According to r²SCAN, Ag2 N1 Sr4 (#139) has a heat of formation of -0.38 eV per atom. At the HSE level, Lu1 N2 Zr1 (#166) (remark: doubtful: it includes the strain energy of another functional's geometry) shows a heat of formation of -1.88 eV per atom. At the SevenNet-l3i5 (machine-learned potential) level, Sr2Sc2Si2O (I4/mmm) shows a heat of formation of -1.29 eV per atom. At the PET-OMAD-S (machine-learned potential) level, Rh1 Si1 V6 (#200) shows a heat of formation of -0.44 eV per atom. At the LDA level, K2 Nb1 O6 Ru1 (#123) (remark: doubtful: it includes the strain energy of another functional's geometry) shows a heat of formation of -2.23 eV per atom. According to r²SCAN, TiV6Ga (Amm2) has a heat of formation of -0.10 eV per atom. According to LDA, C1 Nb1 V2 (#63) (remark: doubtful: it includes the strain energy of another functional's geometry) has a heat of formation of -0.41 eV per atom. According to GGA-PBEsol, Al7 In1 O12 (#6) has a heat of formation of -2.65 eV per atom.